Computed values

We ran a sum over the Fermi surface (r²SCAN on LDA's structure, without spin-orbit coupling) on monoclinic Ac2 B2 La4 N7 (space group C2/m) and found that its worst-axis ρλ product is 734.9 10⁻¹⁶ Ω m² and its degree of current spin polarization (negative when minority-spin dominated) is 0.0 %.